First-principles data

compound  symmetry  system  functional  remark  result
VGa2F4  #139  -  MACE-MPA-0 (machine-learned potential)  -  lowest optical phonon at the zone centre (negative if imaginary) 30.20 cm⁻¹
BaClBr  R-3m  -  r²SCAN  -  lowest optical phonon at the zone centre (negative if imaginary) 46.83 cm⁻¹
LaAgBi2  P4/nmm  -  N12  doubtful: it relaxed to a cell whose proportions differ from the given one's by over 8%  lowest optical phonon at the zone centre (negative if imaginary) 39.12 cm⁻¹
PtNi3O6  #146  under biaxial strain of +2% in the (0001) plane  GGA-PBEsol  -  lowest optical phonon at the zone centre (negative if imaginary) 172.3 cm⁻¹
NaPbIrH6  #156  -  GGA-PBEsol  -  lowest optical phonon at the zone centre (negative if imaginary) 62.82 cm⁻¹; mean electronic relative permittivity 6.539; long-wavelength refractive index (mean over directions) 2.557; birefringence (extraordinary less ordinary index) -0.294
VMoS4  #6  -  rVV10  -  lowest optical phonon at the zone centre (negative if imaginary) 159.5 cm⁻¹
Au3Mn2  #139  -  r²SCAN  not the ground state  lowest optical phonon at the zone centre (negative if imaginary) 66.79 cm⁻¹
KO4Cl  I-42m  -  r²SCAN  -  lowest optical phonon at the zone centre (negative if imaginary) 55.59 cm⁻¹
Ca2Pd3Si  #166  under biaxial strain of +2% in the (11-20) plane, other dimensions fixed  r²SCAN  -  lowest optical phonon at the zone centre (negative if imaginary) 79.21 cm⁻¹
HfTa2V3C6  #99  -  PET-MAD-S 1.6 (machine-learned potential)  -  lowest optical phonon at the zone centre (negative if imaginary) 60.11 cm⁻¹
Ga4BSb5  #160  -  SevenNet-0 (machine-learned potential)  -  lowest optical phonon at the zone centre (negative if imaginary) 26.84 cm⁻¹
CoPtCu10  #12  pressure: 6 GPa  GGA-PBEsol  -  lowest optical phonon at the zone centre (negative if imaginary) 102.0 cm⁻¹